Computed values

Bi2Sr2O2Te3 (C2/m), (010)-oriented surface, 8.5 Å slab by DFT-HSE06 → calculated band gap 1.56 eV